Task: estimate the HSE result for a neutral Te vacancy (next to 1 V and 2 Zr) in a sheet of ZrVTe4 (zirconium vanadium telluride) (36-atom supercell, referenced to the pure elements) (remark: doubtful: it includes the strain energy of another functional's geometry).
Answer: E_f 1.64 eV

Task: estimate the HSE result for neutral Mo on the Te site in orthorhombic TaMoS3Te (space group Imm2, no. 44) (24-atom supercell, referenced to the pure elements) (remark: doubtful: it includes the strain energy of another functional's geometry).
Answer: E_f 2.38 eV

Q: What does r2SCAN+SOC give for neutral Zn on the Al site in cubic Y-Zn-Al compound Y2ZnAl (space group Fm-3m, no. 225) (32-atom supercell, referenced to the pure elements)?
A: The E_f is 0.17 eV.

Task: estimate the r2SCAN+D3(BJ)-ATM result for neutral Ti on the Pd site in orthorhombic Ti2Pd2InSb (titanium palladium indium antimonide) (space group Fdd2, no. 43) (24-atom supercell, referenced to the pure elements) (remark: doubtful: it includes the strain energy of another functional's geometry).
Answer: E_f 2.87 eV

Q: What does PET-OMat-S+D3(BJ) (machine-learned potential) give for neutral P on the In site (site 4 of 6) in rhombohedral In6Al2P7Sb (space group R3m, no. 160) (48-atom supercell, referenced to the pure elements)?
A: The E_f is 0.81 eV.

Q: What does HSE give for neutral vanadium on the Si site (next to 2 Hf, 2 Si, 2 Ti and 2 V) in triclinic HfTi2VSi8 (hafnium titanium vanadium silicide) (space group P1, no. 1) (36-atom supercell, referenced to the pure elements) (remark: doubtful: it includes the strain energy of another functional's geometry)?
A: The E_f is 0.50 eV.

Q: What does PET-OMat-S (machine-learned potential) give for a neutral Mo vacancy (site 5 of 7) in orthorhombic Nb-Mo compound Nb3Mo13 (space group Amm2, no. 38) (32-atom cell, Mo-rich growth conditions)?
A: The E_f is 3.01 eV.

Q: What does r2SCAN+SOC give for a neutral Zn-on-Hf antisite in HfZrZn2 (space group P4/mmm) (32-atom cell, from the pure elements)?
A: The E_f is 0.75 eV.

Q: What does HSE give for neutral Si on the Cu site in orthorhombic ScCu2Si (scandium copper silicide) (space group Cmcm, no. 63) (32-atom supercell, referenced to the pure elements) (remark: doubtful: it includes the strain energy of another functional's geometry)?
A: The E_f is -0.33 eV.

Task: estimate the GGA-PBEsol result for neutral Si on the Pt site (5-fold site) in tetragonal Sc2Pt3CuSi4 (scandium platinum copper silicide) (space group P-4m2, no. 115) (40-atom supercell, referenced to the pure elements).
Answer: E_f 2.00 eV

Task: estimate the LAK result for a neutral C vacancy in trigonal SrHfB2C2 (space group P-3m1, no. 164) (24-atom supercell, referenced to the pure elements) (remark: doubtful: it includes the strain energy of another functional's geometry).
Answer: E_f 3.10 eV

Task: estimate the GGA-PBEsol result for neutral Ag on the Ga site in hexagonal Sc-Ag-Ga compound ScAgGa (space group P-6m2, no. 187) (36-atom supercell, referenced to the pure elements).
Answer: E_f 1.06 eV

Task: estimate the MACE-MPA-0 (machine-learned potential) result for a neutral Rb interstitial in tetragonal RbMg4Sb3 (rubidium magnesium antimonide) (space group P4/mmm, no. 123) (32-atom supercell, referenced to the pure elements).
Answer: E_f 0.76 eV

Q: What does PET-OMAD-S+D3(BJ) (machine-learned potential) give for a neutral Cl-on-Br antisite in Li4Cl3Br (space group Pm-3m) (32-atom cell, from the pure elements)?
A: The E_f is -0.49 eV.

Q: What does r²SCAN give for a neutral Se vacancy (5-fold site) in rhombohedral Ba3MgLa3Se8 (barium magnesium lanthanum selenide) (space group R-3m, no. 166) (30-atom supercell, referenced to the pure elements)?
A: The E_f is 4.95 eV.

Q: What does r²SCAN give for a neutral Li-on-Cd antisite in RbLiCdS2 (space group I-4m2) (25-atom cell, from the pure elements)?
A: The E_f is 0.38 eV.

Q: What does GGA-PBEsol give for a neutral O vacancy (next to 1 Cu, 2 Ga and 1 Sn) in monoclinic CuSn2GaO4 (copper tin gallium oxide) (space group C2/m, no. 12) (32-atom supercell, referenced to the pure elements)?
A: The E_f is 4.12 eV.

Q: What does HSE give for a neutral Nb vacancy in cubic Nb-Ni compound Nb3Ni (space group Pm-3n, no. 223) (32-atom cell, Ni-rich growth conditions) (remark: doubtful: it includes the strain energy of another functional's geometry)?
A: The E_f is 2.51 eV.

Task: estimate the r²SCAN result for a neutral Mo-on-Mn antisite in MoMn2Al (space group Fm-3m) (32-atom cell, from the pure elements) (remark: doubtful).
Answer: E_f 0.29 eV

Task: estimate the optB88-vdW result for neutral Al on the As site (next to 1 Al and 3 Ga) in monoclinic GaAlNAs (space group Cm, no. 8) (36-atom supercell, referenced to the pure elements) (remark: doubtful: it includes the strain energy of another functional's geometry).
Answer: E_f 1.32 eV

Q: What does PET-MAD-S 1.6 (machine-learned potential) give for a neutral Mo vacancy (site 1 of 4) in TaMo15 (space group Pm-3m) (32-atom cell, Ta-rich)?
A: The E_f is 3.12 eV.

Task: estimate the MACE-MPA-0 (machine-learned potential) result for a neutral P vacancy in cubic MgCuP (magnesium copper phosphide) (space group F-43m, no. 216) (24-atom supercell, referenced to the pure elements).
Answer: E_f 1.35 eV

Q: What does MS-B86bl give for a neutral Sb vacancy in tetragonal Ga4PAs2Sb (space group P-4m2, no. 115) (32-atom supercell, referenced to the pure elements)?
A: The E_f is 2.58 eV.

Task: estimate the HSE result for a neutral Pd vacancy in tetragonal Sr-Zr-Pd compound SrZrPd2 (space group P4/mmm, no. 123) (32-atom supercell, referenced to the pure elements) (remark: doubtful: it includes the strain energy of another functional's geometry).
Answer: E_f 2.30 eV